Formula  Case  Theory  Remark  Energy relative to the polar phase [meV per 8-atom cell]
2D NbOCl₂ (monolayer, NbOI₂ prototype)  at +2% biaxial strain, in a form with the cell's two metals shifted opposite ways, on the polar form's lattice  r2SCAN+rVV10  not checked against measurements  14.18